First-principles data

pristine Mo(110), reaction C4H7O* + H2O → butanal + OH* at a full inhibitor layer of butanal (bound by butanal → C4H7O* + ½ H2; 5.9 per nm²), 1.54 nm² periodic slab model by rev-vdW-DF2//r2SCAN+rVV10 (remark: r2SCAN+rVV10 missed its lab check on layers' densities and losses; the reference surface relaxed to a lower form) → reaction energy (from the separated reactants to the adsorbed products) -0.55 eV, reaction energy (from the separated reactants to the separated products) 0.05 eV, reaction energy (from the separated reactants to the separated products, with the surface annealed) -0.02 eV, desorption energy of the gaseous product 0.60 eV
RuF5(a) + SiCl3(a) → RuF4(a) + SiCl3F(a) step at the ruthenium/silicon-terminated (110) plane of RuSi with the CsCl crystal structure by r2SCAN+rVV10//rev-vdW-DF2 (remark: this method puts whole depositions too far uphill) → reaction energy (each species adsorbed separately) 0.30 eV
CO* → C* + O* on O-precovered Ir(211) (3.7 O/nm²), periodic surface cell of 1.09 square nanometres by optB88-vdW//rev-vdW-DF2 (remark: not checked against measurements) → reaction energy (each species adsorbed separately) 2.11 eV
CHCHCHCHC(ads) → CHCHCCHC(ads) + H(ads) on the Co(0001) surface by RPBE//rev-vdW-DF2 (remark: not checked against measurements) → reaction energy (each species adsorbed separately) 0.22 eV
pristine Cu(111), reaction Hf(MeCp)2Me(OMe) → Hf(MeCp)2(OMe)* + Me* (Hf(MeCp)2Me(OMe) = methoxo(methyl)bis(methylcyclopentadienyl)hafnium) at a full inhibitor layer of pyridine (bound by pyridine → C5H4N* + ½ H2; 4.7 per nm²), less one molecule per cell,, 1.48 nm² periodic slab model by rev-vdW-DF2//r2SCAN+rVV10 (remark: not checked against measurements; a product has no bond to the surface, and might desorb) → reaction energy (from the separated reactants to the adsorbed products) 0.57 eV
glassy Al2SiO5, reaction Al-O + HF → Al-F + H-O of one molecule with one Al-O bond, single typical site: bond length 1.75 Å, Al under attack with 4 O neighbors, departing O with 3 Al neighbors and angles to the bond of 93° and 146° by r2SCAN on r2SCAN+rVV10 geometries (remark: the same calculation in r2SCAN+rVV10 missed its lab check on reaction energies; a learned potential made the glass; other bonds change too; the search is unsure in glasses with a metal) → reaction energy (from the free gas and the empty glass, negative if favourable) -0.49 eV
amorphous SiO2 film surface with an areal OH density of 4.1/nm², reaction Hhfac → hfac* + H* (by O-H scission, opening one of the surface's Si-O bonds; Hhfac = hexafluoroacetylacetone (enol)), 1.45 nm² periodic slab model by r2SCAN+rVV10 (remark: not checked against measurements; one patch of a glass that a learned potential made; the slab has a lower form) → reaction energy (from the separated reactants to the adsorbed products) -0.40 eV
reaction C2H5* + O* → C2H4* + OH* on the Ru(0001) surface by r2SCAN+rVV10//rev-vdW-DF2 (remark: not checked against measurements) → reaction energy (each species adsorbed separately) 0.26 eV
surface dissociation step AlClI2* + * → AlI2* + Cl* on Al/Ni-terminated NiAl(110) by RPBE//rev-vdW-DF2 (remark: this method puts whole depositions too far uphill; a pose with a barely broken bond is lower) → reaction energy (each species adsorbed separately) 0.29 eV
B–N bond scission of BN* to B* + N* over the Al/Ir termination of IrAl(110) by rev-vdW-DF2 (remark: not checked against measurements) → reaction energy (each species adsorbed separately) 0.68 eV
amorphous Al2O3 film surface with an areal OH density of 7.2/nm², reaction O-H* + MoCp2H2 → O-MoH2(C5H5)* + CpH (MoCp2H2 = bis(cyclopentadienyl)dihydridomolybdenum) at a full inhibitor layer of acetylacetone (enol) (bound by Hacac + OH* → C5H7O2* + H2O; 3.6 per nm²), less one molecule per cell,, 1.11 nm² periodic slab model by optB88-vdW//r2SCAN+rVV10 (remark: not checked against measurements; one patch of a glass that a learned potential made; the separated products may be too high; the slab has a lower form) → reaction energy (from the separated reactants to the separated products) 1.17 eV
boron-doped amorphous silica (4 B per 15 Si, Si30B8O72 supercell), reaction B-O + HF → B-F + H-O of one molecule with one B-O bond, on average for 3 bonds taken as representative by r2SCAN+rVV10 (remark: this method missed its lab check on reaction energies; the glass is a bond-switching model; at some sites the attacked bond doesn't fully break) → reaction energy (from the free gas and the empty glass, negative if favourable) -0.34 eV
model native oxide of W: a-WO3, 4.1 OH nm⁻², reaction MoCl5 → MoCl4* + Cl* at a full inhibitor layer of butanethiol (bound by BuSH + OH* → C4H9S* + H2O; 4.1 per nm²), less one molecule per cell,, 1.46 nm² periodic slab model by r2SCAN+rVV10 (remark: not checked against measurements; a product has no bond to the surface, and might desorb; one patch of a glass that a learned potential made) → reaction energy (from the separated reactants to the adsorbed products) -1.19 eV
dissociation of adsorbed NH into adsorbed H and N on the Hf/N-terminated HfN(100) surface by r2SCAN+rVV10//rev-vdW-DF2 (remark: not checked against measurements; the program warned about an electronic state) → reaction energy (each species adsorbed separately) 0.78 eV
reaction Ni(tmeda)Cl* → NiCl* + tmeda* on Ni/Si-terminated NiSi(111), tmeda: tetramethylethylenediamine by r2SCAN+rVV10//rev-vdW-DF2 (remark: this method puts whole depositions too far uphill) → reaction energy (each species adsorbed separately) -0.15 eV
amorphous Si3N4 surface with 4.3 NH2 nm⁻² and 4.3 NH nm⁻², reaction N-H* + MoCl5 → N-MoCl4* + HCl, 1.16 nm² periodic slab model by optB88-vdW//r2SCAN+rVV10 (remark: not checked against measurements; its edge-sharing tetrahedra may be unusually reactive; one patch of a glass that a learned potential made; the slab has a lower form) → reaction energy (from the separated reactants to the separated products) -0.72 eV, reaction energy (from the separated reactants to the separated products, with the surface annealed) -0.87 eV
the reaction Mo(OH)N* → MoN* + OH* on Mo/N-terminated β-Mo2N(001) by optB88-vdW//rev-vdW-DF2 (remark: this method puts whole depositions too far uphill) → reaction energy (each species adsorbed separately) 0.91 eV
pristine Rh(111) surface, etch step Cl2(g) → 2 Cl (each on 3 Rh) (Cl2 breaking its Cl-Cl bond), in-plane supercell area: 0.99 nm2 by rev-vdW-DF2//r2SCAN+rVV10 (remark: not checked against measurements; its electronic state is in doubt; r2SCAN+rVV10's magnetism here may be an artefact) → reaction energy (from the separated reactants to the product) -4.27 eV
bare W(110), reaction Mo(PhEt)2 → C16H19Mo* + H* (by C-H scission; Mo(PhEt)2 = bis(ethylbenzene)molybdenum), 1.13 nm² cell by r2SCAN+rVV10 (remark: not checked against measurements; a structure isn't fully relaxed) → reaction energy (from the separated reactants to the adsorbed products) -4.89 eV
P2O5-SiO2 glass with an atomic ratio Si:P of 8:1 (model composition Si32P4O74), reaction P-O + H2O → P-OH + H-O of one molecule with one P-O bond, single typical site: bond length 1.59 Å, P under attack with 4 O neighbors, departing O with 2 P neighbors and a bond angle of 133° by PBE0-D3(BJ) on r2SCAN+rVV10 geometries (remark: the same calculation in r2SCAN+rVV10 missed its lab check on reaction energies; the glass is a bond-switching model) → reaction energy (from the free gas and the empty glass, negative if favourable) -0.07 eV
BO_ads → B_ads + O_ads on CoSi2(111), Si-terminated by optB88-vdW//rev-vdW-DF2 (remark: not checked against measurements) → reaction energy (each species adsorbed separately) 1.66 eV
amorphous HfO2 with 6.7 OH per nm², reaction O-H* + Hf(OtBu)4 → O-Hf(OtBu)3* + tBuOH (Hf(OtBu)4 = tetrakis(tert-butoxo)hafnium) at a full inhibitor layer of aniline (bound by aniline + OH* → C6H6N* + H2O; 4.2 per nm²), 1.19 nm² cell by optB88-vdW//r2SCAN+rVV10 (remark: not checked against measurements; a surface atom is drawn up, over an unknown barrier; one patch of a glass that a learned potential made; the separated products may be too high) → reaction energy (from the separated reactants to the separated products) 0.51 eV
Cl-covered Ta(110) (3.3 Cl atoms per nm² on the terrace), etch step *TaCl4 + *Cl → TaCl5(g) (the Ta is an adatom, and takes Cl from the terrace), in-plane supercell area: 1.23 nm2 by r2SCAN+rVV10 (remark: not checked against measurements; its electronic state is in doubt) → reaction energy (to the adsorbed product in its lowest form found) 0.94 eV, desorption energy of the gaseous product (from its lowest adsorbed form found) 4.99 eV
SiCl3N(CH3)2* → N(CH3)2* + SiCl3* on Si-terminated IrSi(011) (lattice parameters b < a < c) by RPBE//rev-vdW-DF2 (remark: not checked against measurements) → reaction energy (each species adsorbed separately) -1.11 eV
surface decomposition of CHCHCHCH* to CHCHCHC* + H* on the Si termination of TiSi2(111) in the C54 phase by optB88-vdW//rev-vdW-DF2 (remark: not checked against measurements; the surface itself rearranges) → reaction energy (each species adsorbed separately) 0.13 eV
surface reaction CHNH2_ads → NH2_ads + CH_ads at the Al/Sc-terminated (111) surface of Al3Sc by optB88-vdW//rev-vdW-DF2 (remark: not checked against measurements) → reaction energy (each species adsorbed separately) -0.52 eV
the reaction Rh(C2H5)F2* → RhF2* + C2H5* on Al/Rh-terminated RhAl(110) by r2SCAN+rVV10//rev-vdW-DF2 (remark: this method puts whole depositions too far uphill) → reaction energy (each species adsorbed separately) 0.57 eV
a-MoO3 with 4.1 OH/nm² (Mo native oxide model), reaction O-H* + MoO2Cl2 → O-MoO2Cl* + HCl at a full inhibitor layer of aniline (bound by aniline + OH* → C6H6N* + H2O; 2.7 per nm²), less one molecule per cell,, 1.46 nm² periodic slab model by r2SCAN+rVV10 (remark: not checked against measurements; a structure isn't fully relaxed; one patch of a glass that a learned potential made) → reaction energy (from the separated reactants to the adsorbed products) -0.60 eV
reaction Al(N(CH3)2)2* → Al(N(CH3)2)* + N(CH3)2* on Al-terminated Al3Ta(110) by RPBE//rev-vdW-DF2 (remark: this method puts whole depositions too far uphill) → reaction energy (each species adsorbed separately) 0.50 eV
reaction Al(N(CH3)2)3* → Al(N(CH3)2)2* + N(CH3)2* on Al-terminated RuAl(100) by rev-vdW-DF2 (remark: this method puts whole depositions too far uphill) → reaction energy (each species adsorbed separately) 0.30 eV
Si27C18O45H54 model of organosilicate glass (SiCOH) with a methyl-to-silicon ratio of 2:3, reaction Si-O + H2 → Si-H + H-O of one molecule with one Si-O bond, on average for 3 bonds taken as representative by r2SCAN on r2SCAN+rVV10 geometries (remark: the same calculation in r2SCAN+rVV10 missed its lab check on reaction energies; the glass is a bond-switching model) → reaction energy (from the free gas and the empty glass, negative if favourable) 1.30 eV
reaction star-C4* → CCC* + C* on Al-terminated θ-CuAl2(001), star-C4: three bare carbon atoms around a fourth by r2SCAN+rVV10//rev-vdW-DF2 (remark: not checked against measurements; the surface itself rearranges) → reaction energy (each species adsorbed separately) -1.02 eV